formula, case, functional, remark, result
CH₃NC(CH₃)(O)NCH₃* → Me-amd* + O* on the Ni(111) surface, "Me-amd: N,N'-dimethylacetamidinate", rev-vdW-DF2, not checked against measurements, reaction energy with each species adsorbed separately -1.27 eV
"methylated amorphous SiO2 (a model of SiOCH), with 2.8 Si-CH3 and 1.4 OH per nm²", "reaction O-H* + SiMe3(NMe2) → O-SiMe3* + HNMe2 (SiMe3(NMe2) = (dimethylamino)trimethylsilane), 1.45 nm² cell", rev-vdW-DF2//r²SCAN+rVV10, not checked against measurements; one patch of a glass that a learned potential made; the slab may have a lower form, "ΔE, separated reactants → adsorbed products -1.33 eV; reaction energy including product desorption, relative to the separated reactants -0.93 eV; byproduct desorption energy, E_des 0.40 eV"
SiI₃_ads → SiI₂_ads + I_ads on silicon-terminated TaSi₂(10-12), -, rev-vdW-DF2, not checked against measurements; the surface itself rearranges, reaction energy with each species adsorbed separately -0.46 eV
a-Al₂O₃ (7.2 OH/nm²), "reaction O-[C4H12NSi]* + MoCl5 → O-MoCl4* + [C4H12NSi]Cl at a full inhibitor layer of bis(dimethylamino)dimethylsilane (bound by SiMe2(NMe2)2 + H* → SiC4H12N* + C2H7N; 1.8 per nm²), less one molecule per cell,, in-plane cell area 1.11 nm²", rev-vdW-DF2//r²SCAN+rVV10, not checked against measurements; one patch of a glass that a learned potential made; other bonds change too; the slab has a lower form, "ΔE, separated reactants → adsorbed products -0.93 eV; reaction energy including product desorption, relative to the separated reactants -0.62 eV"
a-HfO₂ (6.7 OH/nm²), "reaction aniline → aniline* (which only swaps a proton with the surface), in-plane cell area 1.19 nm²", rev-vdW-DF2//r²SCAN+rVV10, "not checked against measurements; one patch of a glass that a learned potential made; other bonds change too; the step only swaps a proton, and leaves the molecule whole", "ΔE, separated reactants → adsorbed products -1.15 eV"
"Mo(OH)N_ads → MoN_ads + OH_ads on Mo₂N(001) (β phase, Mo/N surface termination)", -, optB88-vdW//rev-vdW-DF2, this method puts whole depositions too far uphill, reaction energy with each species adsorbed separately 0.91 eV
pristine Cu(111), "reaction CH3S* + H2O → MeSH + OH* at a full inhibitor layer of methanethiol (bound by MeSH → CH3S* + ½ H2; 6.1 per nm²), in-plane cell area 1.48 nm²", RPBE//r²SCAN+rVV10, r2SCAN+rVV10 missed its lab check on layers' densities and losses, "ΔE, separated reactants → adsorbed products 1.48 eV; reaction energy including product desorption, relative to the separated reactants 0.59 eV; byproduct desorption energy, E_des -0.88 eV"
splitting of HCOOH* into HCO* and OH* on the (110) face of molybdenum with preadsorbed chlorine at 5.3 × 10¹⁴ cm⁻², slab cell with a surface area of 1.12 nm², optB88-vdW//rev-vdW-DF2, "not checked against measurements; the layer rearranges into a higher form than its reference, and a lower one may exist", reaction energy with each species adsorbed separately -1.39 eV
CCCC* → CCC* + C* on Al-terminated γ-TiAl(110), -, optB88-vdW//rev-vdW-DF2, not checked against measurements, reaction energy with each species adsorbed separately -0.64 eV
surface reaction cyclo[CCH(O)CH₂CH₂CCHCH₂CH₂](ads) → cyclo[CCH(O)CH₂CH₂CCHCH₂CH](ads) + H(ads) on Rh(211), -, RPBE//rev-vdW-DF2, not checked against measurements, reaction energy with each species adsorbed separately -0.47 eV
surface dissociation step Ti(NH₂)I₄* + * → Ti(NH₂)I₃* + I* on N/Ti-terminated TiN(100), -, optB88-vdW//rev-vdW-DF2, this method puts whole depositions too far uphill, reaction energy with each species adsorbed separately -1.11 eV
the reaction TiCl* → Ti* + Cl* on Si/Ti-terminated C54-TiSi2(131) (axes a < b < c), -, optB88-vdW//rev-vdW-DF2, this method puts whole depositions too far uphill, reaction energy with each species adsorbed separately 0.60 eV
amorphous MoO3 with 4.1 OH per nm² (a model of molybdenum's native oxide), "reaction C2H5O* → C2H4 + OH* at a full inhibitor layer of ethanol (bound by EtOH + OH* → C2H5O* + H2O; 3.4 per nm²), 1.46 nm² cell", optB88-vdW//r²SCAN+rVV10, r2SCAN+rVV10 missed its lab check on layers' densities and losses; one patch of a glass that a learned potential made, reaction energy to the separated products 1.07 eV
CH₂CHCCH₂* → CH₂CCHCH* + H* on Ru(10-15), -, optB88-vdW//rev-vdW-DF2, not checked against measurements, reaction energy with each species adsorbed separately -0.35 eV
surface reaction H₂_ads + F_ads → HF_ads + H_ads on W(110), -, rev-vdW-DF2, not checked against measurements, reaction energy with each species adsorbed separately 0.59 eV
otherwise clean 2×1-reconstructed Si(001) under an in-plane strain of −3.0%, "reaction SiH2* → SiH* + H* (decomposition of an adsorbed fragment; the group's H moves to a surface Si atom that is two bonds from its site) bridging the two atoms of one dimer (Si and Si), in-plane supercell area 2.22 nm²", r²SCAN+rVV10, not checked against measurements; the path was followed in a higher electronic state, E_rxn 0.13 eV
reaction Al(Me-amd)(CH3)* → Al(Me-amd)* + CH3* on Al-terminated RuAl(100), "Me-amd: N,N'-dimethylacetamidinate", optB88-vdW//rev-vdW-DF2, this method puts whole depositions too far uphill, reaction energy with each species adsorbed separately 0.35 eV
otherwise adsorbate-free Si(001)-(2×1) capped by one monolayer of Ge, "reaction BH2* → BH* + H* (decomposition of an adsorbed fragment; the group's H moves to a surface Ge atom that is three or more bonds from its site, and its B atom bonds to a surface Ge atom that is bonded to its site) at the two atoms of one dimer (Ge-BH2 and Ge-H), in-plane supercell area 2.36 nm²", r²SCAN+rVV10, not checked against measurements; the surface rearranged as it relaxed, E_rxn 0.49 eV; reaction energy to the product at the most stable site found -0.38 eV
OSG (SiCOH) with one methyl group per Si atom (modeled as Si₂₂C₂₂O₃₃H₆₆), "reaction Si-O + H2O → Si-OH + H-O of one molecule with one Si-O bond, one bond chosen as representative, 1.63 Å long, coordination 3 O + 1 C at the attacked Si and 2 Si at the leaving O, angle at that O 148°", rev-vdW-DF2 on r²SCAN+rVV10 geometries, the same calculation in r2SCAN+rVV10 missed its lab check on reaction energies; the glass is a bond-switching model, "net reaction energy E_rxn (reference: molecule in vacuum and empty glass matrix, negative values favorable) 0.13 eV"
reaction Co(tmeda)Cl2* + Si* → Co(tmeda)Cl* + SiCl* on Si-terminated CoSi2(111), tmeda: tetramethylethylenediamine, r²SCAN+rVV10//rev-vdW-DF2, this method puts whole depositions too far uphill, reaction energy with each species adsorbed separately -0.90 eV
adsorbate-free Y₂O₃(111) (bixbyite), "ligand transfer O* + SF4 → O-SF3* + F*, which hands F to a top Y atom (originally bonded to 5 O), 1.94 nm² slab cell", r²SCAN+rVV10, not checked against measurements; the ligand ends on another atom, minimum ΔE_rxn over the sites sampled (separated reactants → product) -4.05 eV
CH₃CH₂C(ads) → CH₃CHC(ads) + H(ads) on Si-terminated IrSi(011) (axes b < a < c), -, RPBE//rev-vdW-DF2, not checked against measurements, reaction energy with each species adsorbed separately 0.06 eV
amorphous Si₃N₄ with surface densities of 4.3 NH₂ and 4.3 NH per nm², "reaction Ru(tmm)(CO)3 → Ru(tmm)(CO)2* + CO (Ru(tmm)(CO)3 = tricarbonyl(trimethylenemethane)ruthenium) at a full inhibitor layer of dichlorodimethylsilane (bound by SiMe2Cl2 + H* → SiC2H6Cl* + HCl; 2.6 per nm²), less one molecule per cell,, in-plane cell area 1.16 nm²", optB88-vdW//r²SCAN+rVV10, not checked against measurements; its edge-sharing tetrahedra may be unusually reactive; one patch of a glass that a learned potential made; the slab has a lower form, "ΔE, separated reactants → adsorbed products 0.62 eV; reaction energy including product desorption, relative to the separated reactants 0.75 eV"
a-Ta₂O₅ (4.7 OH/nm²), "reaction [C4H9S]* + HfCl4 → Cl* + [C4H9S]HfCl3 at a full inhibitor layer of butanethiol (bound by BuSH + OH* → C4H9S* + H2O; 3.1 per nm²), in-plane cell area 1.27 nm²", rev-vdW-DF2//r²SCAN+rVV10, not checked against measurements; in the adsorbed product the ligand only bridges to the surface; one patch of a glass that a learned potential made; the slab has a lower form, "ΔE, separated reactants → adsorbed products -0.69 eV"
SiFI₂* dissociation to SiI₂* + F* over the hexagonal MoSi₂(10-11) surface with Si termination, -, rev-vdW-DF2, not checked against measurements; an adsorbate has partly split; the surface itself rearranges, reaction energy with each species adsorbed separately -0.26 eV
hydrogenated amorphous SiC with 42 atomic percent hydrogen (simulated as Si₄₀C₄₄H₆₀), "reaction Si-Si + HCl → Si-Cl + H-Si of one molecule with one Si-Si bond, at one 2.39 Å bond picked as typical, with the attacked Si bonded to 2 C and 2 Si, and the leaving Si to 1 H, 2 C and 1 Si at angles of 98°, 116° and 116° to the bond", rev-vdW-DF2 on r²SCAN+rVV10 geometries, the same calculation in r2SCAN+rVV10 missed its lab check on reaction energies; the glass is a bond-switching model, "net reaction energy E_rxn (reference: molecule in vacuum and empty glass matrix, negative values favorable) -0.48 eV"
Cu2O(100) with 5.6 bridging OH per nm² (a model of copper's native oxide), "reaction CoCp(CO)2 → Co(C5H5)(CO)* + CO (CoCp(CO)2 = dicarbonyl(cyclopentadienyl)cobalt), 1.43 nm² cell", HSE06-D3(BJ)//r²SCAN+rVV10, not checked against measurements; a structure isn't fully relaxed, "ΔE, separated reactants → adsorbed products 0.40 eV; reaction energy including product desorption, relative to the separated reactants 0.68 eV; byproduct desorption energy, E_des 0.28 eV"
the reaction Co(CH2CHCH2)* → Co* + CH2CHCH2* on Co/Si-terminated CoSi(100) precovered with 8.5 SiCl per nm², 1.17 nm² cell, optB88-vdW//rev-vdW-DF2, "this method puts whole depositions too far uphill; the layer rearranges into a higher form than its reference, and a lower one may exist; the program warned about an electronic state; an adsorbed state may be short-lived; the search may have missed a lower arrangement of the layer", reaction energy with each species adsorbed separately 0.18 eV
surface reaction cyclo[C(CHCH)CCHCHCH](ads) → cyclo[C(CCH)CCHCHCH](ads) + H(ads) on Ir(211), -, rev-vdW-DF2, not checked against measurements, reaction energy with each species adsorbed separately -0.34 eV
4H-SiC(000-1) with all other sites capped by H, "reaction Cl* + H* → HCl(g) (recombinative desorption) at two neighbouring top atoms (C-Cl and C-H), in-plane supercell area 0.98 nm²", r²SCAN+rVV10, not checked against measurements, reaction energy to the separated products 3.46 eV
Ta(NH)I₄* → TaI₄* + NH* on the N-terminated ε-TaN(10-11) surface, -, r²SCAN+rVV10//rev-vdW-DF2, this method puts whole depositions too far uphill, reaction energy with each species adsorbed separately -0.16 eV
PSG with a cation fraction P/(P + Si) of 1/9 (model Si₃₂P₄O₇₄), "reaction P=O + NH3 → P(NH2)-OH of one molecule with one P=O bond, at one 1.45 Å bond picked as typical, with the attacked P bonded to 4 O, and the double bond's O to 1 P", r²SCAN+rVV10, this method missed its lab check on reaction energies; the glass is a bond-switching model; other bonds change too, "net reaction energy E_rxn (reference: molecule in vacuum and empty glass matrix, negative values favorable) 0.54 eV"